{"compound": "trigonal Sr₃MgV₂O₉", "space_group": "P3̄m1", "system": "compare: mixture", "method": "RPBE", "GGA-RPBE atomic volume [Å³/atom]": 12.36, "formation energy computed using the RPBE functional [eV/atom]": -2.541}
{"compound": "trigonal Zr₃Sn₂C₂", "space_group": "P3̄m1", "system": "compare: mixture", "method": "RPBE", "GGA-RPBE atomic volume [Å³/atom]": 18.35, "formation energy computed using the RPBE functional [eV/atom]": -0.655}
{"compound": "antiperovskite MgNi₃C", "system": "compare: mixture", "method": "RPBE", "GGA-RPBE atomic volume [Å³/atom]": 11.43, "formation energy computed using the RPBE functional [eV/atom]": -0.111, "maximum local magnetic moment (RPBE) [Bohr magnetons]": 0.00}